We ran LDA on BaScTe2F (P4/mmm, #123) (remark: doubtful: it includes the strain energy of another functional's geometry) and found that its E_form is -2.19 eV/atom.
We ran r2SCAN on Pb2HfTiSe6 (P-1, #2) and found that its E_form is -1.01 eV/atom.
We ran r2SCAN+rVV10 on SiP (silicon monophosphide) (R3m, #160) and found that its E_form is -0.17 eV/atom. Experimentally, SiP (Cmc21) has a formation enthalpy of -62 kJ/mol, or -0.321 eV/atom (298 K, relative to white phosphorus).
We ran r2SCAN+rVV10 on SrNiAlGe2 (I4mm) and found that its E_form is -0.45 eV/atom.
We ran revTPSS on W2CuNi (P4/mmm, #123) and found that its E_form is 0.25 eV/atom.
We ran r2SCAN on TiAl5Mo3Ni3 (Cmm2, #35) and found that its E_form is -0.38 eV/atom.
We ran MS-B86bl on TaV3P2 (I4mm, #107) and found that its E_form is -0.74 eV/atom.
We ran PBEsol on ZnCdSSe (Pmc21, #26) and found that its E_form is -0.67 eV/atom.
We ran optB88-vdW on Ti3Te (Cmcm) (remark: doubtful: it includes the strain energy of another functional's geometry) and found that its E_form is -0.28 eV/atom.
We ran HSE06 on TaWAl2 (Pm, #6) and found that its E_form is -0.19 eV/atom.
When ordered Na0.5K0.5H (R3m, #160) is calculated with LDA, the E_form is -0.22 eV/atom.
We ran r2SCAN on HfZrV2Sn2 (Cmcm, #63) and found that its E_form is -0.28 eV/atom.